Sr3Al2Hf3O12 (space group R3), neutral O vacancy (site 3 of 4), 40-atom cell, from the pure elements by vdW-DF2 (remark: doubtful: it includes the strain energy of another functional's geometry) -> defect formation enthalpy ΔH_f 6.95 eV
Sc3Rh2In3 (space group P-62m), Zn substituting for In, 1 in 9 by r²SCAN+SOC -> density of states within about 0.4 eV of the Fermi energy 0.583 states/eV per atom
Bi2O2Te (space group I4/mmm, No. 139), nitrogen replacing tellurium, substituted fraction x = 1/5 by PET-OMAD-S (machine-learned potential) -> substitution energy E_sub 5.10 eV
Mn3Pd7 (space group C2/m, No. 12), (100) surface plane, slab thickness = 13.6 Å by PBEsol (remark: not the ground state) -> WF 4.50 eV
MgCrO3 (space group R-3, No. 148), gallium replacing chromium, substituted fraction x = 1/8 by HSE06 (remark: doubtful: the cells may be in different spin or electronic states, so their differences needn't come from the stated change) -> substitution energy E_sub -1.59 eV
SrMgGaGe2 (space group I-4m2) by PET-MAD-S 1.6 (machine-learned potential) -> atomic volume 22.4 Å3/atom
Ta4NbC4 (space group I4/m, No. 87), nitrogen replacing carbon, substituted fraction x = 1/16 by r²SCAN+rVV10 -> density of states within about 0.4 eV of the Fermi energy 0.319 states/eV per atom
CsHg2GaTe4 (space group I222, No. 23), (001) surface plane, slab thickness = 9.4 Å by PBEsol+D3 -> calculated minimum vertical band gap 1.614 eV
HfSnSe2Te2 (space group P-3m1), V substituting for Hf, 1 in 4 by LDA -> density of states within about 0.4 eV of the Fermi energy 0.297 states/eV per atom, spin polarization around the Fermi energy 31.80 %, highest spin moment of any atom 1.496 μB
ReSeTe (space group F-43m, No. 216), (110) surface plane, slab thickness = 9.0 Å by HSE06 -> calculated energy gap 0.00 eV
Sr2ZrSnO6 (space group P2_1/c, No. 14), bismuth replacing tin, substituted fraction x = 1/4 by r2SCAN (remark: doubtful: the moment doesn't fit the electron count, so bands are partly filled on this k-mesh) -> total magnetic moment per cell 0.778 μB, highest spin moment of any atom 0.137 μB
RuCo2Ag (space group P3m1, No. 156), (11-20) surface plane, slab thickness = 5.3 Å by r2SCAN -> specific surface energy 1.85 J m-2
Co3Ni3Cu (space group P63/m), (0001) surface, 10.0 Å film by HSE06 (remark: doubtful: the cells may be in different spin or electronic states, so their differences needn't come from the stated change) -> magnetic moment 1.27 μ_B/atom
ScNiAlO4 (space group Imma, No. 74), neutral nickel vacancy, calculated in a cell of 28 atoms by TASK (remark: not the ground state) -> total magnetic moment per cell 3.993 μB, highest spin moment of any atom 1.618 μB
SnGe2SiSe8 (space group P-4, No. 81), bismuth replacing selenium (next to 1 Ge and 1 Si), substituted fraction x = 1/16 by r²SCAN+D3(BJ) -> calculated largest energy gap near the Fermi level 0.794 eV, calculated E_LUMO − E_HOMO 0.000 eV
TlMnAlF6 (space group P312), neutral Al interstitial, 27-atom cell by vdW-DF2 -> calculated largest energy gap near the Fermi level 0.957 eV, calculated E_LUMO − E_HOMO 0.760 eV